Computed values

Compound, Space group, Theory, Cu3Sc3SiSe8–Cu3Al3SiSe8 mixing energy (P-4 endmembers as reference) [meV atom⁻¹]
Cu3Sc2AlSiSe8, P-4, r²SCAN, 2.329